| compound | system | functional | remark | log10 of the rate constant of crossing the barrier in s⁻¹ (from the adsorbed state, 25 °C) | log10 of the rate constant of crossing the barrier in s⁻¹ (from the adsorbed state, 250 °C) | log10 of the rate constant of crossing the barrier in s⁻¹ (from the adsorbed state, 600 °C) |
|---|---|---|---|---|---|---|
| H/Si(111) at a coverage of one H on every top-layer Si atom | etch step (*Si)Si(OH)3 + H2O(g) + NH3(g) → *SiH + NH3(g) + Si(OH)4(g) (H2O breaking the last Si-Si back bond, with NH3 as the proton's relay; once the site has reacted with 2 H2O), 1.15 nm² supercell | transition-state theory on HSE06-D3(BJ)//r2SCAN+rVV10 with a CCSD(T) cluster correction | r2SCAN+rVV10 missed its lab check on barriers; a higher saddle may lie on the way | -5.8 | 1.2 | 4.9 |